Simulation summary

Formula	System	Method	Remark	Result
otherwise clean AlN(10-10)	reaction In(CH3)2* → InCH3* + CH3* (decomposition of an adsorbed fragment; the group's CH3 moves to a surface Al atom that is three or more bonds from its site, and its In atom bonds to a surface N atom that is two bonds from its site) at two bonded surface atoms (Al-H and N-In(CH3)2), lateral cell size 1.23 nm²	RPBE//r²SCAN+rVV10	r2SCAN+rVV10 missed its lab check on barriers; the saddle may be that of another motion	activation energy 0.15 eV; reverse barrier height 0.34 eV
regular Si–O bond in the interfacial region of HfSiO4 on Si(001)	0.1 Å into the Si from interface 1, the upper (001) face of Si against HfSiO4, total charge 0, reaction: among the atoms of Si-O + H2O, a step that breaks O-H and forms Si-O and O-H	r²SCAN+rVV10	one path at one site in one model; not checked against measurements	reaction energy ΔEr (EFS − EIS) 1.24 eV
a shorted capacitor of polar (Pca21) ZrO2 (001) between Mo(110) electrodes	8 cation planes thick, bcc Mo strained to fit the film, abrupt single-domain model, polarization counted from cubic fluorite, with 1/2 O added for each outermost cation at its top interface, polarized away from the top interface	RPBE on r²SCAN+rVV10 geometries	not checked against measurements; includes any change in the interface's reconstruction	uncorrected reaction energy for adding oxygen to the stoichiometric interface from O2 at 0 K -3.52 eV per O added
the aqueous cleavage of the Al-O bond of Al(OH)F(H2O)-OAl(OH)2(H2O) (a cluster model of Al2O3) by H3PO4	3 further explicit waters, etchant at 1 mol/L, a path on which the metal first binds the new group	ωB97M-V/SMD//B3LYP-D4	this method missed its lab check; the metal has fewer neighbors than in many solids, so may react far more easily than its film; the metal may hold too few waters; ωB97M-V's barriers on metals are below measured ones; forms with a further bridge, which can be much lower, were left out	activation free energy at 25 °C (largest rise from the reactants or any earlier minimum) 61.0 kJ/mol; log10(k_Eyring/s⁻¹) per bond at 25 °C with 1 mol/L etchant 2.1